Relaxed structures from a DFT study of an adlayer of atomic Cl on Al/Cu-terminated η2-CuAl(001) (axes b < c < a)

They can include metastable forms and reference structures, such as a clean host or a free molecule. Learned potentials proposed many of the starting structures, and made any amorphous part.

A slab (Al60Cl12Cu55), relaxed in rev-vdW-DF2 with the first 80 atoms held:
127
Lattice="11.861 0 0 -5.7262 10.3872 0 0 0 27.5" pbc="T T F"
Al 3.222 1.439 6
Cu 5.719 1.651 6.026
Al -0.295 3.516 6
Cu 2.202 3.728 6.026
Al 8.048 5.594 6
Cu -1.315 5.806 6.026
Al 4.531 7.671 6
Cu 7.028 7.883 6.026
Al 1.013 9.749 6
Cu 3.511 9.961 6.026
Al 8.217 1.863 6.053
Al 4.699 3.94 6.053
Al 1.182 6.018 6.053
Al -2.335 8.095 6.053
Al 6.008 10.173 6.053
Cu 1.074 1.818 7.314
Cu 9.417 3.895 7.314
Cu 5.9 5.973 7.314
Cu 2.382 8.05 7.314
Cu -1.135 10.128 7.314
Cu 10.333 1.429 7.399
Cu 6.815 3.507 7.399
Cu 3.298 5.584 7.399
Cu -0.219 7.662 7.399
Cu -3.737 9.739 7.399
Al 5.745 1.694 8.638
Al 2.228 3.772 8.638
Al -1.29 5.849 8.638
Al 7.054 7.926 8.638
Al 3.536 10.004 8.638
Al 2.954 0.985 8.86
Al -0.563 3.063 8.86
Al 7.78 5.14 8.86
Al 4.263 7.217 8.86
Al 0.745 9.295 8.86
Al 0.163 0.276 9.083
Al 8.507 2.353 9.083
Al 4.989 4.431 9.083
Al 1.472 6.508 9.083
Al -2.046 8.586 9.083
Cu 7.436 0.541 10.321
Cu 3.919 2.618 10.321
Cu 0.401 4.696 10.321
Cu -3.116 6.773 10.321
Cu 5.227 8.851 10.321
Cu 4.834 0.152 10.406
Cu 1.317 2.229 10.406
Cu -2.201 4.307 10.406
Cu 6.143 6.384 10.406
Cu 2.625 8.462 10.406
Al 9.552 0.107 11.668
Cu 0.189 0.319 11.694
Al 2.686 0.531 11.72
Al 6.035 2.185 11.668
Cu 8.532 2.397 11.694
Al -0.832 2.608 11.72
Al 2.517 4.262 11.668
Cu 5.015 4.474 11.694
Al 7.512 4.686 11.72
Al -1 6.34 11.668
Cu 1.497 6.551 11.694
Al 3.995 6.763 11.72
Al -4.518 8.417 11.668
Cu -2.02 8.629 11.694
Al 0.477 8.841 11.72
Cu 7.404 0.486 12.982
Cu 3.886 2.564 12.982
Cu 0.369 4.641 12.982
Cu -3.148 6.718 12.982
Cu 5.195 8.796 12.982
Cu 4.802 0.097 13.067
Cu 1.284 2.175 13.067
Cu -2.233 4.252 13.067
Cu 6.111 6.33 13.067
Cu 2.593 8.407 13.067
Al 0.214 0.362 14.305
Al 8.557 2.44 14.305
Al 5.04 4.517 14.305
Al 1.523 6.595 14.305
Al -1.995 8.672 14.305
Al 5.774 1.721 14.539
Al -1.245 5.911 14.53
Al 7.078 7.971 14.525
Al 3.535 10.005 14.591
Al 2.981 1.015 14.736
Al -0.548 3.114 14.725
Al 2.207 3.762 14.661
Al 7.808 5.158 14.695
Al 4.278 7.26 14.749
Al 0.776 9.321 14.752
Cu 10.251 1.308 15.964
Cu 4.126 2.986 16.035
Cu 6.768 3.34 15.979
Cu 3.225 5.458 16.039
Cu -2.88 7.109 16.011
Cu -3.854 9.616 15.991
Cu 7.65 0.916 16.071
Cu 0.597 5.077 16.074
Cu -0.319 7.539 16.055
Cu 5.453 9.198 16.066
Cu 7.823 5.28 17.134
Cu 2.95 1.185 17.233
Cu -0.507 3.211 17.229
Cu 4.474 7.226 17.201
Cu 0.53 9.589 17.157
Al 0.457 0.818 17.279
Al 8.852 2.949 17.295
Al 5.35 4.875 17.369
Al -1.91 9.059 17.379
Al -1.456 5.568 17.61
Al 7.075 7.699 17.605
Al 5.539 1.795 17.667
Al 1.679 6.458 17.789
Al 9.484 0 17.867
Al 1.663 3.093 18.55
Cl 2.665 8.557 18.804
Cl 5.656 0.144 19.25
Cl -3.117 8.506 19.249
Cl 8.602 1.684 19.27
Cl 5.573 3.522 19.283
Cl 8.835 5.159 19.319
Cl -0.11 6.72 19.276
Cl 5.706 7.062 19.347
Cl 5.639 10.352 19.27
Cl 2.6 4.999 19.443
Cl -0.239 3.289 19.715
Cl 2.73 1.587 19.767

A slab (Al60Cl12Cu55), relaxed in rev-vdW-DF2 with the first 80 atoms held:
127
Lattice="11.861 0 0 -5.7262 10.3872 0 0 0 27.5" pbc="T T F"
Al 3.222 1.439 6
Cu 5.719 1.651 6.026
Al -0.295 3.516 6
Cu 2.202 3.728 6.026
Al 8.048 5.594 6
Cu -1.315 5.806 6.026
Al 4.531 7.671 6
Cu 7.028 7.883 6.026
Al 1.013 9.749 6
Cu 3.511 9.961 6.026
Al 8.217 1.863 6.053
Al 4.699 3.94 6.053
Al 1.182 6.018 6.053
Al -2.335 8.095 6.053
Al 6.008 10.173 6.053
Cu 1.074 1.818 7.314
Cu 9.417 3.895 7.314
Cu 5.9 5.973 7.314
Cu 2.382 8.05 7.314
Cu -1.135 10.128 7.314
Cu 10.333 1.429 7.399
Cu 6.815 3.507 7.399
Cu 3.298 5.584 7.399
Cu -0.219 7.662 7.399
Cu -3.737 9.739 7.399
Al 5.745 1.694 8.638
Al 2.228 3.772 8.638
Al -1.29 5.849 8.638
Al 7.054 7.926 8.638
Al 3.536 10.004 8.638
Al 2.954 0.985 8.86
Al -0.563 3.063 8.86
Al 7.78 5.14 8.86
Al 4.263 7.217 8.86
Al 0.745 9.295 8.86
Al 0.163 0.276 9.083
Al 8.507 2.353 9.083
Al 4.989 4.431 9.083
Al 1.472 6.508 9.083
Al -2.046 8.586 9.083
Cu 7.436 0.541 10.321
Cu 3.919 2.618 10.321
Cu 0.401 4.696 10.321
Cu -3.116 6.773 10.321
Cu 5.227 8.851 10.321
Cu 4.834 0.152 10.406
Cu 1.317 2.229 10.406
Cu -2.201 4.307 10.406
Cu 6.143 6.384 10.406
Cu 2.625 8.462 10.406
Al 9.552 0.107 11.668
Cu 0.189 0.319 11.694
Al 2.686 0.531 11.72
Al 6.035 2.185 11.668
Cu 8.532 2.397 11.694
Al -0.832 2.608 11.72
Al 2.517 4.262 11.668
Cu 5.015 4.474 11.694
Al 7.512 4.686 11.72
Al -1 6.34 11.668
Cu 1.497 6.551 11.694
Al 3.995 6.763 11.72
Al -4.518 8.417 11.668
Cu -2.02 8.629 11.694
Al 0.477 8.841 11.72
Cu 7.404 0.486 12.982
Cu 3.886 2.564 12.982
Cu 0.369 4.641 12.982
Cu -3.148 6.718 12.982
Cu 5.195 8.796 12.982
Cu 4.802 0.097 13.067
Cu 1.284 2.175 13.067
Cu -2.233 4.252 13.067
Cu 6.111 6.33 13.067
Cu 2.593 8.407 13.067
Al 0.214 0.362 14.305
Al 8.557 2.44 14.305
Al 5.04 4.517 14.305
Al 1.523 6.595 14.305
Al -1.995 8.672 14.305
Al 5.764 1.758 14.508
Al -1.252 5.918 14.502
Al 3.6 10.066 14.506
Al 2.216 3.77 14.637
Al 7.813 5.146 14.638
Al 7.068 7.931 14.597
Al 2.955 1.01 14.725
Al 4.273 7.239 14.724
Al 0.748 9.296 14.712
Al -0.552 3.095 14.799
Cu 6.719 3.389 15.948
Cu 7.687 0.91 16.018
Cu 3.204 5.447 16.02
Cu -2.884 7.143 16.047
Cu -3.826 9.585 16.042
Cu 10.241 1.267 16.059
Cu 4.132 3.006 16.138
Cu 0.571 5.098 16.061
Cu -0.333 7.496 16.051
Cu 5.465 9.223 16.061
Cu 7.788 5.281 17.094
Cu 0.825 9.379 17.133
Cu 3.179 0.932 17.177
Cu 4.319 7.365 17.162
Cu -0.53 3.156 17.269
Al 5.338 5.051 17.331
Al 0.45 0.697 17.439
Al 5.619 1.325 17.367
Al -1.559 5.582 17.469
Al 1.81 7.047 17.464
Al 3.331 9.712 17.485
Al 8.374 2.786 17.674
Al 7.043 7.627 17.702
Al -1.751 8.963 17.683
Al 3.18 3.187 18.391
Cl 1.147 3.754 18.892
Cl 6.701 2.104 19.209
Cl 9.855 2.93 19.255
Cl 5.437 7.587 19.265
Cl -3.319 8.406 19.286
Cl -0.159 9.311 19.281
Cl 0.239 0.481 19.54
Cl 4.58 4.534 19.497
Cl -1.222 6.033 19.53
Cl 3.386 1.385 19.649
Cl 2.024 6.797 19.575
Cl 3.203 10.072 19.579

A slab (Al60Cl12Cu55), relaxed in rev-vdW-DF2 with the first 80 atoms held:
127
Lattice="11.861 0 0 -5.7262 10.3872 0 0 0 27.5" pbc="T T F"
Al 3.222 1.439 6
Cu 5.719 1.651 6.026
Al -0.295 3.516 6
Cu 2.202 3.728 6.026
Al 8.048 5.594 6
Cu -1.315 5.806 6.026
Al 4.531 7.671 6
Cu 7.028 7.883 6.026
Al 1.013 9.749 6
Cu 3.511 9.961 6.026
Al 8.217 1.863 6.053
Al 4.699 3.94 6.053
Al 1.182 6.018 6.053
Al -2.335 8.095 6.053
Al 6.008 10.173 6.053
Cu 1.074 1.818 7.314
Cu 9.417 3.895 7.314
Cu 5.9 5.973 7.314
Cu 2.382 8.05 7.314
Cu -1.135 10.128 7.314
Cu 10.333 1.429 7.399
Cu 6.815 3.507 7.399
Cu 3.298 5.584 7.399
Cu -0.219 7.662 7.399
Cu -3.737 9.739 7.399
Al 5.745 1.694 8.638
Al 2.228 3.772 8.638
Al -1.29 5.849 8.638
Al 7.054 7.926 8.638
Al 3.536 10.004 8.638
Al 2.954 0.985 8.86
Al -0.563 3.063 8.86
Al 7.78 5.14 8.86
Al 4.263 7.217 8.86
Al 0.745 9.295 8.86
Al 0.163 0.276 9.083
Al 8.507 2.353 9.083
Al 4.989 4.431 9.083
Al 1.472 6.508 9.083
Al -2.046 8.586 9.083
Cu 7.436 0.541 10.321
Cu 3.919 2.618 10.321
Cu 0.401 4.696 10.321
Cu -3.116 6.773 10.321
Cu 5.227 8.851 10.321
Cu 4.834 0.152 10.406
Cu 1.317 2.229 10.406
Cu -2.201 4.307 10.406
Cu 6.143 6.384 10.406
Cu 2.625 8.462 10.406
Al 9.552 0.107 11.668
Cu 0.189 0.319 11.694
Al 2.686 0.531 11.72
Al 6.035 2.185 11.668
Cu 8.532 2.397 11.694
Al -0.832 2.608 11.72
Al 2.517 4.262 11.668
Cu 5.015 4.474 11.694
Al 7.512 4.686 11.72
Al -1 6.34 11.668
Cu 1.497 6.551 11.694
Al 3.995 6.763 11.72
Al -4.518 8.417 11.668
Cu -2.02 8.629 11.694
Al 0.477 8.841 11.72
Cu 7.404 0.486 12.982
Cu 3.886 2.564 12.982
Cu 0.369 4.641 12.982
Cu -3.148 6.718 12.982
Cu 5.195 8.796 12.982
Cu 4.802 0.097 13.067
Cu 1.284 2.175 13.067
Cu -2.233 4.252 13.067
Cu 6.111 6.33 13.067
Cu 2.593 8.407 13.067
Al 0.214 0.362 14.305
Al 8.557 2.44 14.305
Al 5.04 4.517 14.305
Al 1.523 6.595 14.305
Al -1.995 8.672 14.305
Al 2.272 3.833 14.532
Al -1.266 5.894 14.525
Al 3.565 10.032 14.538
Al 7.052 7.929 14.59
Al 2.971 1.038 14.724
Al 5.727 1.687 14.658
Al -0.538 3.08 14.696
Al 7.795 5.183 14.749
Al 0.773 9.325 14.735
Al 4.293 7.244 14.753
Cu 7.641 0.908 16.035
Cu 10.283 1.263 15.981
Cu 6.741 3.383 16.041
Cu 0.636 5.033 16.013
Cu -0.338 7.541 15.99
Cu -3.82 9.621 15.962
Cu 4.117 3.001 16.077
Cu 3.2 5.462 16.059
Cu -2.893 7.124 16.065
Cu 5.441 9.227 16.073
Cu -0.526 3.205 17.133
Cu 3.001 1.14 17.225
Cu 8 5.148 17.197
Cu 4.044 7.517 17.159
Cu 0.744 9.493 17.231
Al 0.505 0.873 17.299
Al -1.752 9.138 17.273
Al 8.861 2.794 17.369
Al 1.607 6.981 17.379
Al 2.054 3.496 17.612
Al -1.26 5.636 17.606
Al 3.33 10.104 17.667
Al 5.185 4.409 17.78
Al 7.273 8.31 17.862
Al 5.184 1.045 18.508
Cl 6.182 6.483 18.811
Cl 9.083 1.448 19.283
Cl 0.479 3.084 19.322
Cl 3.394 4.645 19.276
Cl -2.631 4.986 19.338
Cl 0.398 6.438 19.253
Cl -2.705 8.279 19.265
Cl 3.449 8.458 19.256
Cl -5.468 9.996 19.271
Cl 6.113 2.946 19.43
Cl 3.285 1.22 19.695
Cl 0.515 9.917 19.733

A slab (Al60Cl12Cu55), relaxed in rev-vdW-DF2 with the first 80 atoms held:
127
Lattice="11.861 0 0 -5.7262 10.3872 0 0 0 27.5" pbc="T T F"
Al 3.222 1.439 6
Cu 5.719 1.651 6.026
Al -0.295 3.516 6
Cu 2.202 3.728 6.026
Al 8.048 5.594 6
Cu -1.315 5.806 6.026
Al 4.531 7.671 6
Cu 7.028 7.883 6.026
Al 1.013 9.749 6
Cu 3.511 9.961 6.026
Al 8.217 1.863 6.053
Al 4.699 3.94 6.053
Al 1.182 6.018 6.053
Al -2.335 8.095 6.053
Al 6.008 10.173 6.053
Cu 1.074 1.818 7.314
Cu 9.417 3.895 7.314
Cu 5.9 5.973 7.314
Cu 2.382 8.05 7.314
Cu -1.135 10.128 7.314
Cu 10.333 1.429 7.399
Cu 6.815 3.507 7.399
Cu 3.298 5.584 7.399
Cu -0.219 7.662 7.399
Cu -3.737 9.739 7.399
Al 5.745 1.694 8.638
Al 2.228 3.772 8.638
Al -1.29 5.849 8.638
Al 7.054 7.926 8.638
Al 3.536 10.004 8.638
Al 2.954 0.985 8.86
Al -0.563 3.063 8.86
Al 7.78 5.14 8.86
Al 4.263 7.217 8.86
Al 0.745 9.295 8.86
Al 0.163 0.276 9.083
Al 8.507 2.353 9.083
Al 4.989 4.431 9.083
Al 1.472 6.508 9.083
Al -2.046 8.586 9.083
Cu 7.436 0.541 10.321
Cu 3.919 2.618 10.321
Cu 0.401 4.696 10.321
Cu -3.116 6.773 10.321
Cu 5.227 8.851 10.321
Cu 4.834 0.152 10.406
Cu 1.317 2.229 10.406
Cu -2.201 4.307 10.406
Cu 6.143 6.384 10.406
Cu 2.625 8.462 10.406
Al 9.552 0.107 11.668
Cu 0.189 0.319 11.694
Al 2.686 0.531 11.72
Al 6.035 2.185 11.668
Cu 8.532 2.397 11.694
Al -0.832 2.608 11.72
Al 2.517 4.262 11.668
Cu 5.015 4.474 11.694
Al 7.512 4.686 11.72
Al -1 6.34 11.668
Cu 1.497 6.551 11.694
Al 3.995 6.763 11.72
Al -4.518 8.417 11.668
Cu -2.02 8.629 11.694
Al 0.477 8.841 11.72
Cu 7.404 0.486 12.982
Cu 3.886 2.564 12.982
Cu 0.369 4.641 12.982
Cu -3.148 6.718 12.982
Cu 5.195 8.796 12.982
Cu 4.802 0.097 13.067
Cu 1.284 2.175 13.067
Cu -2.233 4.252 13.067
Cu 6.111 6.33 13.067
Cu 2.593 8.407 13.067
Al 0.214 0.362 14.305
Al 8.557 2.44 14.305
Al 5.04 4.517 14.305
Al 1.523 6.595 14.305
Al -1.995 8.672 14.305
Al 5.757 1.74 14.512
Al 3.554 10.057 14.507
Al 2.234 3.797 14.617
Al -1.25 5.906 14.568
Al 2.967 1.017 14.729
Al -0.529 3.13 14.723
Al 7.793 5.178 14.723
Al 4.248 7.275 14.74
Al 7.021 7.895 14.659
Al 0.761 9.309 14.728
Cu 10.27 1.323 15.927
Cu 7.606 0.918 16.008
Cu 4.106 2.974 16.018
Cu 6.771 3.316 15.993
Cu -3.845 9.608 16.007
Cu 0.658 5.069 16.121
Cu 3.244 5.465 16.061
Cu -2.883 7.143 16.09
Cu -0.279 7.526 16.076
Cu 5.389 9.265 16.083
Cu 7.909 5.182 17.137
Cu 4.746 7.131 17.118
Al 0.478 0.927 17.206
Cu 3.025 1.138 17.211
Cu -0.566 3.249 17.209
Cu 0.683 9.527 17.17
Al -1.784 9.139 17.333
Al 8.844 2.826 17.356
Al 5.295 4.707 17.382
Al 3.424 10.138 17.514
Al 5.531 1.648 17.644
Al -1.438 5.603 17.649
Al 1.642 6.572 17.81
Al -4.684 8.54 18.04
Al 1.794 3.267 18.216
Cl 2.806 8.371 18.919
Cl 6.02 6.968 19.145
Cl 8.889 1.395 19.228
Cl 5.864 0.125 19.324
Cl 5.649 3.475 19.29
Cl 8.854 5.103 19.334
Cl -0.108 6.647 19.346
Cl 6.186 10.247 19.287
Cl 2.681 5.072 19.384
Cl -2.79 8.572 19.383
Cl 2.855 1.725 19.532
Cl -0.081 3.235 19.568

A slab (Al60Cl13Cu55), relaxed in rev-vdW-DF2 with the first 80 atoms held:
128
Lattice="11.861 0 0 -5.7262 10.3872 0 0 0 27.5" pbc="T T F"
Al 3.222 1.439 6
Cu 5.719 1.651 6.026
Al -0.295 3.516 6
Cu 2.202 3.728 6.026
Al 8.048 5.594 6
Cu -1.315 5.806 6.026
Al 4.531 7.671 6
Cu 7.028 7.883 6.026
Al 1.013 9.749 6
Cu 3.511 9.961 6.026
Al 8.217 1.863 6.053
Al 4.699 3.94 6.053
Al 1.182 6.018 6.053
Al -2.335 8.095 6.053
Al 6.008 10.173 6.053
Cu 1.074 1.818 7.314
Cu 9.417 3.895 7.314
Cu 5.9 5.973 7.314
Cu 2.382 8.05 7.314
Cu -1.135 10.128 7.314
Cu 10.333 1.429 7.399
Cu 6.815 3.507 7.399
Cu 3.298 5.584 7.399
Cu -0.219 7.662 7.399
Cu -3.737 9.739 7.399
Al 5.745 1.694 8.638
Al 2.228 3.772 8.638
Al -1.29 5.849 8.638
Al 7.054 7.926 8.638
Al 3.536 10.004 8.638
Al 2.954 0.985 8.86
Al -0.563 3.063 8.86
Al 7.78 5.14 8.86
Al 4.263 7.217 8.86
Al 0.745 9.295 8.86
Al 0.163 0.276 9.083
Al 8.507 2.353 9.083
Al 4.989 4.431 9.083
Al 1.472 6.508 9.083
Al -2.046 8.586 9.083
Cu 7.436 0.541 10.321
Cu 3.919 2.618 10.321
Cu 0.401 4.696 10.321
Cu -3.116 6.773 10.321
Cu 5.227 8.851 10.321
Cu 4.834 0.152 10.406
Cu 1.317 2.229 10.406
Cu -2.201 4.307 10.406
Cu 6.143 6.384 10.406
Cu 2.625 8.462 10.406
Al 9.552 0.107 11.668
Cu 0.189 0.319 11.694
Al 2.686 0.531 11.72
Al 6.035 2.185 11.668
Cu 8.532 2.397 11.694
Al -0.832 2.608 11.72
Al 2.517 4.262 11.668
Cu 5.015 4.474 11.694
Al 7.512 4.686 11.72
Al -1 6.34 11.668
Cu 1.497 6.551 11.694
Al 3.995 6.763 11.72
Al -4.518 8.417 11.668
Cu -2.02 8.629 11.694
Al 0.477 8.841 11.72
Cu 7.404 0.486 12.982
Cu 3.886 2.564 12.982
Cu 0.369 4.641 12.982
Cu -3.148 6.718 12.982
Cu 5.195 8.796 12.982
Cu 4.802 0.097 13.067
Cu 1.284 2.175 13.067
Cu -2.233 4.252 13.067
Cu 6.111 6.33 13.067
Cu 2.593 8.407 13.067
Al 0.214 0.362 14.305
Al 8.557 2.44 14.305
Al 5.04 4.517 14.305
Al 1.523 6.595 14.305
Al -1.995 8.672 14.305
Al 5.754 1.784 14.521
Al -1.229 5.93 14.482
Al 7.034 7.965 14.557
Al 2.984 1.006 14.723
Al -0.545 3.099 14.7
Al 2.233 3.746 14.674
Al 7.779 5.13 14.691
Al 4.257 7.236 14.673
Al 3.54 9.958 14.668
Al 0.75 9.332 14.786
Cu 10.264 1.307 15.946
Cu 7.643 0.944 16.02
Cu 6.686 3.365 16.046
Cu 0.605 5.095 15.998
Cu 3.263 5.436 16.038
Cu -2.871 7.124 16.006
Cu -3.813 9.581 15.982
Cu -0.291 7.498 16.063
Cu 5.436 9.205 16.119
Cu 4.103 3.018 16.263
Cu -0.418 3.148 17.135
Cu 7.885 5.213 17.105
Cu 4.557 7.171 17.115
Cu 3.075 0.946 17.193
Cu 0.907 9.364 17.242
Al 0.454 0.77 17.301
Al 8.873 2.885 17.409
Al -1.489 5.51 17.427
Al 1.825 6.912 17.423
Al 5.618 1.41 17.451
Al 6.94 7.553 17.461
Al -2.079 8.849 17.695
Al 5.306 4.872 17.758
Al 2.815 3.05 18.462
Cl 2.685 9.883 18.825
Al 4.601 8.817 18.977
Cl 0.768 3.582 19.076
Cl -0.521 9.164 19.199
Cl 7.017 5.273 19.272
Cl -3.741 8.311 19.263
Cl 11.613 0.271 19.424
Cl 6.161 1.926 19.453
Cl 9.311 2.689 19.494
Cl -1.439 5.959 19.513
Cl 1.787 6.752 19.541
Cl 2.912 1.174 19.65
Cl 4.022 4.428 19.695
Cl 4.882 7.803 20.821

A slab (Al60Cl13Cu55), relaxed in rev-vdW-DF2 with the first 80 atoms held:
128
Lattice="11.861 0 0 -5.7262 10.3872 0 0 0 27.5" pbc="T T F"
Al 3.222 1.439 6
Cu 5.719 1.651 6.026
Al -0.295 3.516 6
Cu 2.202 3.728 6.026
Al 8.048 5.594 6
Cu -1.315 5.806 6.026
Al 4.531 7.671 6
Cu 7.028 7.883 6.026
Al 1.013 9.749 6
Cu 3.511 9.961 6.026
Al 8.217 1.863 6.053
Al 4.699 3.94 6.053
Al 1.182 6.018 6.053
Al -2.335 8.095 6.053
Al 6.008 10.173 6.053
Cu 1.074 1.818 7.314
Cu 9.417 3.895 7.314
Cu 5.9 5.973 7.314
Cu 2.382 8.05 7.314
Cu -1.135 10.128 7.314
Cu 10.333 1.429 7.399
Cu 6.815 3.507 7.399
Cu 3.298 5.584 7.399
Cu -0.219 7.662 7.399
Cu -3.737 9.739 7.399
Al 5.745 1.694 8.638
Al 2.228 3.772 8.638
Al -1.29 5.849 8.638
Al 7.054 7.926 8.638
Al 3.536 10.004 8.638
Al 2.954 0.985 8.86
Al -0.563 3.063 8.86
Al 7.78 5.14 8.86
Al 4.263 7.217 8.86
Al 0.745 9.295 8.86
Al 0.163 0.276 9.083
Al 8.507 2.353 9.083
Al 4.989 4.431 9.083
Al 1.472 6.508 9.083
Al -2.046 8.586 9.083
Cu 7.436 0.541 10.321
Cu 3.919 2.618 10.321
Cu 0.401 4.696 10.321
Cu -3.116 6.773 10.321
Cu 5.227 8.851 10.321
Cu 4.834 0.152 10.406
Cu 1.317 2.229 10.406
Cu -2.201 4.307 10.406
Cu 6.143 6.384 10.406
Cu 2.625 8.462 10.406
Al 9.552 0.107 11.668
Cu 0.189 0.319 11.694
Al 2.686 0.531 11.72
Al 6.035 2.185 11.668
Cu 8.532 2.397 11.694
Al -0.832 2.608 11.72
Al 2.517 4.262 11.668
Cu 5.015 4.474 11.694
Al 7.512 4.686 11.72
Al -1 6.34 11.668
Cu 1.497 6.551 11.694
Al 3.995 6.763 11.72
Al -4.518 8.417 11.668
Cu -2.02 8.629 11.694
Al 0.477 8.841 11.72
Cu 7.404 0.486 12.982
Cu 3.886 2.564 12.982
Cu 0.369 4.641 12.982
Cu -3.148 6.718 12.982
Cu 5.195 8.796 12.982
Cu 4.802 0.097 13.067
Cu 1.284 2.175 13.067
Cu -2.233 4.252 13.067
Cu 6.111 6.33 13.067
Cu 2.593 8.407 13.067
Al 0.214 0.362 14.305
Al 8.557 2.44 14.305
Al 5.04 4.517 14.305
Al 1.523 6.595 14.305
Al -1.995 8.672 14.305
Al -1.221 5.956 14.44
Al 5.75 1.775 14.528
Al 7.073 8.007 14.495
Al 3.534 9.995 14.622
Al 2.99 0.987 14.733
Al -0.556 3.079 14.687
Al 2.238 3.742 14.656
Al 7.789 5.152 14.697
Al 4.271 7.233 14.734
Al 0.756 9.326 14.773
Cu 7.643 0.961 16.032
Cu 10.261 1.276 15.993
Cu 6.712 3.375 16.023
Cu 0.612 5.079 15.954
Cu -2.873 7.119 15.992
Cu -3.788 9.56 15.993
Cu 3.222 5.418 16.067
Cu -0.304 7.494 16.061
Cu 5.424 9.204 16.119
Cu 4.128 3.037 16.251
Cu -0.353 3.099 17.104
Cu 7.861 5.217 17.119
Cu 3.04 1.019 17.183
Al -1.526 5.309 17.214
Cu 4.473 7.168 17.2
Cu 0.845 9.414 17.209
Al 0.498 0.742 17.29
Al 6.916 7.564 17.344
Al 8.905 2.884 17.431
Al 1.773 6.943 17.407
Al 5.681 1.562 17.488
Al 5.349 4.889 17.729
Al -2.003 7.99 18.095
Al 2.776 3.207 18.377
Al 4.46 9.454 18.368
Cl 2.463 10.063 18.918
Cl 0.721 3.691 19.056
Cl -0.71 9.415 19.091
Cl 7.025 5.211 19.297
Cl -3.912 8.353 19.289
Cl -1.533 6.12 19.358
Cl 11.584 0.429 19.47
Cl 6.061 2.001 19.544
Cl 1.573 6.853 19.531
Cl 2.816 1.302 19.559
Cl 9.274 2.791 19.552
Cl 3.968 4.523 19.671
Cl 4.718 7.702 19.679

A slab (Al60Cl13Cu55), relaxed in rev-vdW-DF2 with the first 80 atoms held:
128
Lattice="11.861 0 0 -5.7262 10.3872 0 0 0 27.5" pbc="T T F"
Al 3.222 1.439 6
Cu 5.719 1.651 6.026
Al -0.295 3.516 6
Cu 2.202 3.728 6.026
Al 8.048 5.594 6
Cu -1.315 5.806 6.026
Al 4.531 7.671 6
Cu 7.028 7.883 6.026
Al 1.013 9.749 6
Cu 3.511 9.961 6.026
Al 8.217 1.863 6.053
Al 4.699 3.94 6.053
Al 1.182 6.018 6.053
Al -2.335 8.095 6.053
Al 6.008 10.173 6.053
Cu 1.074 1.818 7.314
Cu 9.417 3.895 7.314
Cu 5.9 5.973 7.314
Cu 2.382 8.05 7.314
Cu -1.135 10.128 7.314
Cu 10.333 1.429 7.399
Cu 6.815 3.507 7.399
Cu 3.298 5.584 7.399
Cu -0.219 7.662 7.399
Cu -3.737 9.739 7.399
Al 5.745 1.694 8.638
Al 2.228 3.772 8.638
Al -1.29 5.849 8.638
Al 7.054 7.926 8.638
Al 3.536 10.004 8.638
Al 2.954 0.985 8.86
Al -0.563 3.063 8.86
Al 7.78 5.14 8.86
Al 4.263 7.217 8.86
Al 0.745 9.295 8.86
Al 0.163 0.276 9.083
Al 8.507 2.353 9.083
Al 4.989 4.431 9.083
Al 1.472 6.508 9.083
Al -2.046 8.586 9.083
Cu 7.436 0.541 10.321
Cu 3.919 2.618 10.321
Cu 0.401 4.696 10.321
Cu -3.116 6.773 10.321
Cu 5.227 8.851 10.321
Cu 4.834 0.152 10.406
Cu 1.317 2.229 10.406
Cu -2.201 4.307 10.406
Cu 6.143 6.384 10.406
Cu 2.625 8.462 10.406
Al 9.552 0.107 11.668
Cu 0.189 0.319 11.694
Al 2.686 0.531 11.72
Al 6.035 2.185 11.668
Cu 8.532 2.397 11.694
Al -0.832 2.608 11.72
Al 2.517 4.262 11.668
Cu 5.015 4.474 11.694
Al 7.512 4.686 11.72
Al -1 6.34 11.668
Cu 1.497 6.551 11.694
Al 3.995 6.763 11.72
Al -4.518 8.417 11.668
Cu -2.02 8.629 11.694
Al 0.477 8.841 11.72
Cu 7.404 0.486 12.982
Cu 3.886 2.564 12.982
Cu 0.369 4.641 12.982
Cu -3.148 6.718 12.982
Cu 5.195 8.796 12.982
Cu 4.802 0.097 13.067
Cu 1.284 2.175 13.067
Cu -2.233 4.252 13.067
Cu 6.111 6.33 13.067
Cu 2.593 8.407 13.067
Al 0.214 0.362 14.305
Al 8.557 2.44 14.305
Al 5.04 4.517 14.305
Al 1.523 6.595 14.305
Al -1.995 8.672 14.305
Al 5.76 1.762 14.505
Al -1.278 5.934 14.517
Al 3.597 10.083 14.476
Al 2.229 3.755 14.632
Al 2.958 1.004 14.723
Al 7.816 5.163 14.714
Al 4.272 7.244 14.703
Al 7.048 7.903 14.669
Al 0.743 9.292 14.692
Al -0.552 3.096 14.786
Cu 7.682 0.885 15.985
Cu 6.75 3.355 15.962
Cu 0.6 5.097 16.025
Cu 3.221 5.444 15.986
Cu -0.337 7.512 16.034
Cu 5.418 9.253 15.988
Cu -3.801 9.582 16.049
Cu 10.245 1.271 16.055
Cu 4.13 2.975 16.132
Cu -2.933 7.18 16.234
Cu 4.396 7.323 17.129
Cu 0.853 9.365 17.105
Cu 3.2 0.915 17.184
Cu -0.482 3.155 17.247
Cu 7.903 5.114 17.181
Al 5.329 4.969 17.276
Al 0.47 0.679 17.427
Al 5.634 1.307 17.383
Al 1.841 7.051 17.417
Al 3.333 9.682 17.431
Al -1.428 5.609 17.455
Al 8.453 2.605 17.679
Al -1.701 8.995 17.733
Al 3.219 3.173 18.404
Al 7.592 7.241 18.405
Cl 1.202 3.779 18.881
Cl 5.564 7.785 19.071
Cl 6.749 2.095 19.209
Cl 9.957 2.954 19.221
Cl -0.01 9.356 19.268
Cl 0.333 0.544 19.54
Cl 4.601 4.57 19.461
Cl -0.945 6.12 19.474
Cl 2.236 6.862 19.514
Cl 3.305 10.123 19.52
Cl 7.715 5.371 19.618
Cl -3.061 8.607 19.648
Cl 3.478 1.439 19.723
